Ga3AlO6 [R-3], Mg on Al's site | DD-RSH-CAM | E(1+/0) - E_VBM 1.69 eV | E_CBM - E(1+/0) 5.07 eV | E(0/1−) - E_VBM 1.88 eV | E_CBM - E(0/1−) 4.88 eV
ilmenite-type TiSnO3 [R-3], interstitial O | HSE06 (remark: further charges may be stable) | E(0/2−) - E_VBM 1.10 eV | E_CBM - E(0/2−) 0.79 eV
GaN, C_{Ga}–C_{Ga} complex | HSE06 | E(0/1−) - E_VBM 2.81 eV | E_CBM - E(0/1−) 0.39 eV | E(1−/2−) - E_VBM 3.11 eV | E_CBM - E(1−/2−) 0.09 eV
NdKS2 [R-3m], K_{i} center | HSE06 (remark: 4f levels left out) | E(1+/0) - E_VBM 3.07 eV | E_CBM - E(1+/0) 0.06 eV
Cu3BiS3 [P212121], Vac_{Bi} center | HSE06 | E(2−/3−) - E_VBM 0.81 eV | E_CBM - E(2−/3−) 0.90 eV
SrCuAs [P63/mmc], Se on As's site | r2SCAN with HSE06 band edges | E(1+/0) - E_VBM 0.51 eV | E_CBM - E(1+/0) 0.03 eV
NaBr·2H2O [P21/c], H_{i} center | r2SCAN+rVV10 with HSE06 band edges | E(1+/1−) - E_VBM 3.41 eV | E_CBM - E(1+/1−) 2.33 eV
C20H4F10O6 [P21/c], Vac_{H} center, site 4e at 0.15 0.67 0.42 | r2SCAN+rVV10 with HSE06 band edges | E(1+/0) - E_VBM 0.80 eV | E_CBM - E(1+/0) 3.86 eV | E(0/1−) - E_VBM 3.83 eV | E_CBM - E(0/1−) 0.83 eV